Calculated properties

BeHgS2 [Cm] / r2SCAN (remark: signs depend on the cell's orientation) / electronic term of the EO tensor element r42 1.05 pm/V / electronic term of the EO tensor element r11 -2.72 pm/V / electronic term of the EO tensor element r62 1.26 pm/V / electronic term of the EO tensor element r31 1.39 pm/V / electronic term of the EO tensor element r21 1.23 pm/V / electronic term of the EO tensor element r51 -1.19 pm/V
AgDyTe2 [P-421m], for T = 300 K / r2SCAN+rVV10 / intragranular κ_lat along the a axis (grain size 100 nm) 0.91 W/(m·K) / κ_L along b in a single 100 nm grain 0.91 W/(m·K) / κ_L along c in a single 100 nm grain 0.70 W/(m·K)
CrFe2Si [Fm-3m] / r2SCAN and PBEsol+U / static dielectric constant ε_0 57.4
BaSr2AsN [P4/mmm], holes / HSE06 with spin–orbit coupling / thermoelectric power at 900 K and a carrier density of 1e+18 cm⁻³ -8 μV/K / thermoelectric power at 900 K and a carrier density of 1e+19 cm⁻³ 362 μV/K / thermoelectric power at 900 K and a carrier density of 1e+20 cm⁻³ 242 μV/K / thermoelectric power at 900 K and a carrier density of 1e+21 cm⁻³ 114 μV/K
ordered BaTe0.8Se0.2 [Immm], for T = 300 K / r2SCAN+rVV10 / κ_L along a 4.7 W/(m·K) / b-axis lattice thermal conductivity 5.0 W/(m·K) / κ_ph ∥ c 3.7 W/(m·K)
PbCuSm [P63mc] / r2SCAN / ρ_a(300 K) 27 μΩ cm / resistivity ρ_c at T = 300 K 81 μΩ cm
Ti3TaC4 [Pm-3m] / PBEsol with spin–orbit coupling / Fermi-surface rms of the electron group velocity 0.64 ×10⁶ m/s / electron–phonon coupling-weighted log-average phonon energy ħω_log 43 meV / coupling-weighted RMS phonon energy 55 meV / λ⟨ω²⟩ 1100 meV² / energy below which phonons contribute 50% of the EPC constant λ 42 meV / energy of the highest-frequency phonon mode 100 meV
CdCu2GeSe2S2 [C2], Cu 2p XPS peak, reference: copper, in space group 225 / r2SCAN / core-level-to-VBM binding energy difference 932.29 eV / core-level ΔE_b -0.41 eV / initial-state BE shift -1.34 eV / BE shift due to core-hole screening 0.93 eV
Y2CF2 [P-3m1], at 300 K / r2SCAN / κ_L along a 8.7 W/(m·K) / b-axis lattice thermal conductivity 8.7 W/(m·K) / κ_ph ∥ c 5.4 W/(m·K)
cubic perovskite CsCaF3 [Pm-3m], at 300 K / r2SCAN / cutoff frequency for 50% of the phonon heat transport 183 cm⁻¹ / cutoff frequency for 90% of the phonon heat transport 278 cm⁻¹
ordered inverse spinel magnesium orthostannate [P4122], electron carriers / HSE06 with spin–orbit coupling / thermoelectric power at 600 K and a carrier density of 1e+18 cm⁻³ -447 μV/K / thermoelectric power at 600 K and a carrier density of 1e+19 cm⁻³ -253 μV/K / thermoelectric power at 600 K and a carrier density of 1e+20 cm⁻³ -93 μV/K
CuBiSF2 [Cmcm] / r2SCAN with spin–orbit coupling / undoped Seebeck coefficient α at 900 K (scattering rate ∝ DOS) -867 μV/K
FeMnMg30O32 [Pmmm], for T = 300 K / r2SCAN+U / intragranular κ_lat along the a axis (grain size 100 nm) 13 W/(m·K) / κ_L along b in a single 100 nm grain 12 W/(m·K) / κ_L along c in a single 100 nm grain 12 W/(m·K)
ordered Ba0.25Sr0.75TiO3 [I4mm], Ba 3d5/2 XPS peak / HSE06 / core-level-to-VBM binding energy difference 772.35 eV
C7H14O2Cl2 [P1] / r2SCAN+rVV10 and r2SCAN / strongest IR peak position 3296 cm⁻¹ / intensity of the strongest infrared line 2044 km/mol / sum of infrared (IR) band intensities 4956 km/mol / ω_LO,max 3441 cm⁻¹
SnMn2ZnO6 [R3], for T = 600 K / r2SCAN+U / κ_L along a 3.1 W/(m·K) / b-axis lattice thermal conductivity 3.1 W/(m·K) / κ_ph ∥ c 2.3 W/(m·K)
ordered ZnTe0.75Se0.25 [P-43m], for T = 300 K / r2SCAN+rVV10 / cutoff frequency for 50% of the phonon heat transport 34 cm⁻¹ / cutoff frequency for 90% of the phonon heat transport 81 cm⁻¹
CaAl12O19 (calcium hexaluminate) [P63mc] / r2SCAN (remark: signs depend on the cell's orientation) / ionic contribution to the clamped EO tensor element r33 0.73 pm/V / ionic contribution to the clamped EO tensor element r51 -0.58 pm/V / ionic contribution to the clamped EO tensor element r13 -0.07 pm/V
Al2ZnSeS3 [P1], holes / HSE06 with spin–orbit coupling / thermoelectric power at 900 K and a carrier density of 1e+18 cm⁻³ 785 μV/K / thermoelectric power at 900 K and a carrier density of 1e+19 cm⁻³ 587 μV/K / thermoelectric power at 900 K and a carrier density of 1e+20 cm⁻³ 389 μV/K / thermoelectric power at 900 K and a carrier density of 1e+21 cm⁻³ 196 μV/K
Ga2InSb3 [Cc] / r2SCAN+rVV10 and r2SCAN / average electronic dielectric constant 15.69
AgFe3S2O14H6 [R-3m] / r2SCAN+U / average on-site IFC (Ag) 28 N/m / average on-site IFC (Fe) 264 N/m / average on-site IFC (H) 263 N/m / average on-site IFC (S) 1204 N/m / average on-site IFC (O) 371 N/m
MgZn2BeO4 [I-42m] / r2SCAN / mean atomic volume 10.3 Å3/atom
monoclinic niobium(IV) telluride / PBEsol with spin–orbit coupling / bulk resistivity at room temperature 97.0 μΩ cm [lab value: resistivity 260 μΩ cm (ceramic, 300 K, sintered bar)]
ZnMg6CaO8 [P4/mmm] / r2SCAN / centroid of the Ca-projected phonon DOS 330 cm⁻¹ / centroid of the Mg-projected phonon DOS 312 cm⁻¹ / centroid of the Zn-projected phonon DOS 188 cm⁻¹ / centroid of the O-projected phonon DOS 411 cm⁻¹